Computed values

* Pr5Fe2B6 (R-3m): DFT-PBE energy of formation -0.35 eV/atom